Calculated properties

transition-state theory on HSE06-D3(BJ)//r2SCAN+rVV10 predicts that the reaction O-[C3H9Si]* + MoOF4 → O-MoOF3* + [C3H9Si]F at a full inhibitor layer of (dimethylamino)trimethylsilane (bound by SiMe3(NMe2) + H* → SiC3H9* + C2H7N; 2.8 per nm²) on amorphous SiO2 with 4.1 OH per nm² (1.45 nm² cell, gas at 10 Pa) (remark: not checked against measurements; one patch of a glass that a learned potential made; the separated products may be too high; the slab has a lower form; with estimated vibrations) has a Arrhenius activation energy of desorption of the gaseous product (400 °C) of 0.81 eV and a log10 of the rate constant of desorption of the gaseous product in s⁻¹ (400 °C) of 12.9.
transition-state theory on optB88-vdW//r2SCAN+rVV10 gives the reaction C6H4N3* + H2O → benzotriazole + OH* at a full inhibitor layer of benzotriazole (bound by benzotriazole → C6H4N3* + ½ H2; 4.7 per nm²) on clean Cu(111) surface (1.48 nm² periodic slab, gas held at 10 Pa) (remark: r2SCAN+rVV10 missed its lab check on layers' densities and losses; other bonds change too) a Arrhenius activation energy of desorption of the gaseous product (250 °C) of 1.25 eV and a log10 of the rate constant of desorption of the gaseous product in s⁻¹ (250 °C) of 6.8.
transition-state theory on r2SCAN+rVV10 gives the reaction O-H* + HfCp2Cl2 → O-Hf(C5H5)2Cl* + HCl (HfCp2Cl2 = dichlorobis(cyclopentadienyl)hafnium) on amorphous HfO2 with 6.7 OH per nm² (1.19 nm² cell, gas at 10 Pa) (remark: not checked against measurements; one patch of a glass that a learned potential made) a Arrhenius activation energy of desorption of the gaseous product (250 °C) of 0.45 eV, a log10 of the prefactor of desorption of the gaseous product in s⁻¹ (250 °C) of 15.1 and a log10 of the rate constant of desorption of the gaseous product in s⁻¹ (250 °C) of 10.8.
transition-state theory on ωB97M-V//r2SCAN+rVV10 predicts that the reaction O-H* + MoO2Cl2 → O-MoO2Cl* + HCl on hydroxylated monoclinic ZrO$_2$($\bar{1}$11) with 4.5 bridging OH nm⁻² (1.33 nm² periodic slab, gas held at 10 Pa) (remark: not checked against measurements) has a Arrhenius activation energy of desorption of the gaseous product (250 °C) of 0.54 eV and a log10 of the rate constant of desorption of the gaseous product in s⁻¹ (250 °C) of 10.2.